Calculated properties

Q: What does HSE06 on r²SCAN geometries give for an In atom (bonded to 5 O at 2.10 to 2.15 Å) in low-density a-InGaZnO4 model with ρ = 4.75 g·cm⁻³ (undefected host, quenched structure no. 2) (remark: such values missed their lab check, which had only other elements; a learned potential made the glass)?
A: The ¹¹⁵In NQCC (C_Q) is 170 MHz.